Calculations on a Zn atom (bonded to 4 O at 1.89 to 2.27 Å) in amorphous InGaZnO4 of low density (5.24 g/cm³) (defect-free, quenched sample 7) with r2SCAN (remark: such values missed their lab check; a learned potential made the glass) yield a ⁶⁷Zn NQCC (C_Q) of 36.3 MHz and a quadrupole asymmetry parameter η of 0.70.